Simulation summary

Ti(CH3CH(CH3)O)4 adsorbed on Si-terminated C49-TiSi2(021) (axes a < c < b); detailed balance with unit sticking on rev-vdW-DF2 (remark: this method missed its lab check on binding energies); log10(k_des/s⁻¹) at 200 °C 2.6; log10(k_des/s⁻¹) at 300 °C 5.9; log10(k_des/s⁻¹) at 400 °C 8.1
NbB2 (niobium diboride) (space group #191), substitutional copper on the boron site; PBEsol on r2SCAN geometries (remark: not checked against measurements); Cu impurity formation energy, referenced to bulk Cu and bulk B 1.40 eV
thermal atomic layer deposition of Rh on Rh(111) from RhF₆ and N₂H₄, with RhF₆ dosed first, doses: 10 Pa for 2 s then 100 Pa for 10 s, with 5 s purges; a mean-field microkinetic model on r2SCAN+rVV10//rev-vdW-DF2 (worse than guessing on published processes) (remark: this model missed its lab check; saturation is unsure, as dense layers rebuild the surface; the slab's lower magnetic state isn't used; self-limited growth); net Rh growth per cycle at 300 °C 0.38 atoms/nm²; net Rh growth per cycle at 400 °C 0.64 atoms/nm²
unsupported (001) slab of rutile GeO₂ (space group P42/mnm) containing 10 cation layers, pristine surface; one-shot HSE06 on r2SCAN+rVV10 orbitals and geometries (remark: not checked against measurements; the k-mesh can miss a band edge); mean IE of the two faces 8.09 eV; E_vac − E_CBM averaged over both faces 5.49 eV; theoretical band gap (counting any surface states) 2.61 eV
AlN, hydrogen-on-nitrogen substitution (H_N), q = +2; DFT (r2SCAN); H self-force constant along the softest principal axis 2.7 eV/Å²; intermediate principal value of the onsite force-constant tensor Φii of the hydrogen atom 3.1 eV/Å²; on-site force constant of H along the stiffest direction 3.1 eV/Å²
SiC (space group F4̄3m), (110) antiphase boundary, after in-plane rigid-body translation from the ideal structure, 3% tensile strain normal to the plane, including work against the constant stress, fault spacing 30 Å; DFT (r2SCAN) (remark: not checked against measurements; a shift away from the gap comes only from the repetition; not converged with the faults' spacing); theoretical decrease in band gap 0.605 eV; valence band maximum relative to that of the perfect crystal 0.641 eV; CBM shift relative to the perfect crystal 0.036 eV
Be–Fe pair (neutral atoms, isolated), lowest-lying electronic state obtained; scalar-relativistic r2SCAN; ΔE from the lowest to the next-lowest electronic configuration found at R = 1.4 Å 0.46 eV; ΔE from the lowest to the next-lowest electronic configuration found at R = 1.5 Å 0.39 eV; ΔE from the lowest to the next-lowest electronic configuration found at R = 1.6 Å 0.06 eV; ΔE from the lowest to the next-lowest electronic configuration found at R = 1.8 Å 0.43 eV; ΔE from the lowest to the next-lowest electronic configuration found at R = 2 Å 0.27 eV
intermediate in the gas-phase ligand-exchange reaction Ga(C₂H₅)₃ + Al(CH₃)₃ → Ga(C₂H₅)₂(CH₃) + Al(C₂H₅)(CH₃)₂, singlet, with both the reactant and the product bonds; r2SCAN-D4//ωB97X-D3(BJ) (remark: not checked against measurements); 298 K enthalpy referenced to the isolated reactants -69.8 kJ mol⁻¹
restructured a-SiO₂ terminated by free OH after adsorption of 0.7 HCl molecules per nm², reaction HCl(g) → HCl(surface, split or whole), 1.45 nm² slab cell; rev-vdW-DF2//r2SCAN+rVV10 (remark: not checked against measurements; a rebuilt layer, which a real surface needn't reach; its edge-sharing tetrahedra may be unusually reactive; one patch of a glass that a learned potential made); average reaction energy from zero to this coverage -1.71 eV
Ru(0001)–amorphous SiO₂–Ru(0001) junction with O added at an areal density of 1.1 nm⁻², O atom (bonded to 2 Si at 1.60 to 1.62 Å with an angle of 157°; 3.8 Å into the amorphous SiO2 from the electrode's outer plane) in a stack; DFT (r2SCAN) (remark: one small model of the interface); O Bader charge (ground state) -1.68 e; increase in electron population on the core-hole atom from states within about 1 eV of the Fermi energy 0.00
CH₃C(O)CHC(CH₂)O on Ni(111); optB88-vdW//rev-vdW-DF2 (remark: the same calculation in rev-vdW-DF2 missed its lab check); formation energy referenced to gas-phase CH₄, H₂O and H₂ 4.61 eV
amorphous InGaZnO₄ with a low mass density of 5.24 g cm⁻³, O atom (bonded to 1 In, 1 Ga and 2 Zn; to 1 In, 1 Ga and 1 Zn without the defect; 3.09 Å from the defect) at interstitial H (charge -1; as a hydroxyl; nearest metals Ga at 2.5 Å, In at 2.6 Å, Zn at 2.8 Å, In at 3.0 Å and In at 3.1 Å); DFT (r2SCAN) (remark: not checked against measurements; a learned potential made the glass; metals trap two of the electrons, and in HSE06 such forms are almost never as stable as charge +1; without the cell's charged background, about 0.2 eV higher per unit of positive charge; with the core hole its sign may differ); initial-state O 1s core-level binding energy shift relative to the O average in the defect-free film 0.14 eV; initial-state chemical shift of the O 1s XPS binding energy from the same atom's defect-free value -0.03 eV